Compound & Symmetry & Theory & Double refraction at 589 nm (if that is longer than the direct-gap wavelength) & n at 589 nm (for ħω < direct E$_{g}$) \\
\hline
perovskite LaInO$_{3}$ & - & r2SCAN+rVV10 with independent particles and HSE06's gap, at 589 nm & 0.032 & 2.09 \\
monoclinic Cu$_{3}$TaTeSe$_{2}$S & Cm & r2SCAN+rVV10 with independent particles and HSE06's gap, at 589 nm & 0.156 & 3.01 \\
MnWO4 & P2/c & r2SCAN+U with independent particles and r2SCAN+U's gap, at 589 nm & 0.272 & 2.54 \\
cristobalite-type GeO$_{2}$ & P4$_{1}$2$_{1}$2 & r2SCAN with independent particles and HSE06's gap, at 589 nm & 0.032 & 1.66 \\
monoclinic Ga$_{2}$O$_{3}$ & - & r2SCAN with independent particles and HSE06's gap, at 589 nm & 0.022 & 1.89 \\
orthorhombic Rb$_{5}$AsS$_{4}$Br$_{2}$ & Amm2 & r2SCAN with independent particles and HSE06's gap, at 589 nm & 0.012 & 1.80 \\
melilite-type Sr$_{2}$MgGe$_{2}$O$_{7}$ & - & r2SCAN with independent particles and HSE06's gap, at 589 nm & 0.041 & 1.70 \\
GdCuS2 & P21/c & r2SCAN with independent particles and HSE06's gap, at 589 nm & 0.185 & 3.17 \\